{"formula": "zinc-blende ZnS", "case": "+2% (001) biaxial strain", "lab value": "unstrained ZnS (zinc blende, F-43m): band gap 3.68 eV (direct, bulk)", "xc": "r2SCAN meta-GGA", "computed smallest direct gap [eV]": 2.697}
{"formula": "InAlSb2", "sg": "P3m1", "xc": "r²SCAN+rVV10", "computed smallest direct gap [eV]": 0.895}
{"formula": "Ti2Ta2Ir5Ni", "sg": "P4mm", "xc": "DFT (PBEsol)", "formation energy [eV/atom]": -0.53}
{"formula": "ordered CdSe₀.₄Te₀.₆", "sg": "I4̄m2, No. 119", "xc": "PET-OMAD-S+D3(BJ) (machine-learned potential)", "remark": "without LO-TO splitting", "highest zone-center phonon frequency [cm-1]": 187}